DFT results

- monoclinic Rb2KLuF6: r2SCAN static dielectric constant 7.4
- hexagonal cesium auride oxide [P63/mmc]: DD-r2SCANH with spin-orbit coupling calculated band gap 3.05 eV
- cubic BeAlB [F-43m], wavelength: 250, thickness: 10: PBEsol share of sunlight that a flat surface absorbs 66 %, transmittance of daylight through a film 10 nm thick 55 %, width of the hyperbolic range of photon energy 0.00 eV, contrast of the reflectance between polarisations at 250 nm 0 points
- tetragonal Tl2BaI4 [I4/mmm]: r2SCAN+rVV10 formation energy -1.23 eV per atom
- cubic Nd3ThN4 [Pm-3m]: r2SCAN+rVV10 volume 17.0 Å³ per atom
- hexagonal IrZn [P-6m2]: r2SCAN formation energy -0.22 eV per atom
- tetragonal ThAu2Al2 [P4/nmm]: r2SCAN magnetic moment 0.00 μB per atom
- hexagonal NaZnP [P63/mmc]: HSE06 calculated band gap 1.86 eV
- orthorhombic ordered K0.5Li0.5I [Pna21]: DD-r2SCANH with spin-orbit coupling calculated band gap 6.07 eV
- cubic AgIn3 [Pm-3m]: r2SCAN magnetic moment 0.00 μB per atom
- LaNi2Al3 [P6/mmm]: r2SCAN+rVV10 formation energy -0.58 eV per atom
- orthorhombic PdGeS [Pca21]: HSE06 with spin-orbit coupling excess of the least direct gap over the band gap by HSE06 with spin-orbit coupling 0.44 eV, narrowing of HSE06's band gap by spin-orbit coupling 0.01 eV
- cubic ScNi2Ga [Fm-3m]: r2SCAN, for the best-conducting or the mean polarisation energy of the lowest plasmon for the best-conducting or the mean polarisation 14.81 eV
- trigonal Ti3Ta2Sb [P-3m1]: r2SCAN largest atomic moment 0.99 μB, magnetisation 0.00 T, size of the spin polarisation at Fermi level 0.0 %
- rhombohedral LuTiNbO6 [R3]: r2SCAN, of the electrons alone, at long wavelengths refractive index 2.096, birefringence 0.240
- rhombohedral LiIn(CO3)2 [R-3]: HSE06 calculated least direct gap 6.31 eV, density 3.99 g/cm³, energy above competing phases -62 meV/atom